Simulation summary

Formula & Functional & Remark & Thermochemical threshold at 0 K [eV] \\
\hline
gas-phase EI fragmentation ZrCl$_2$Br + e⁻ → [ZrClBr]⁺ + Cl + 2e⁻ & ωB97M-V//ωB97X-D3(BJ) & not checked against measurements & 12.43 \\
the gas-phase dissociative ionization e⁻ + ZrCl(OMe)3 → Zr(OMe)3⁺ + Cl + 2 e⁻ & ωB97M-V//ωB97X-D3(BJ) & not checked against measurements & 11.07 \\
gas-phase EI fragmentation MoF$_3$Cl + e⁻ → [MoF$_3$]⁺ + Cl + 2e⁻ & CCSD(T)//ωB97X-D3(BJ) & not checked against measurements & 12.77 \\
electron-impact fragmentation of CHBrI$_2$ gas into the cation CHI$_2$⁺ and the atomic anion Br⁻ & PBE0-D3(BJ)//ωB97X-D3(BJ) & not checked against measurements & 6.99 \\
dissociative electron attachment to gas-phase IrO$_2$I$_2$ yielding IrO$_2$I⁻ + I & CCSD(T)//ωB97X-D3(BJ) & not checked against measurements; some of this molecule's thresholds have a large triples correction & -2.09 \\
the gas-phase dissociative electron attachment e⁻ + SiCl2I2 → SiCl2I⁻ + I & B2GP-PLYP-D3(BJ)//ωB97X-D3(BJ) & not checked against measurements & -0.01 \\
the gas-phase dissociative electron attachment e⁻ + ScMe2(OH) → ScMe(OH) + CH3⁻ & ωB97M-V//ωB97X-D3(BJ) & not checked against measurements & 2.91 \\
reaction InClI$_2$(g) + e⁻ → InClI(g) + I⁻(g) & PBE0-D3(BJ)//ωB97X-D3(BJ) & not checked against measurements & -0.41 \\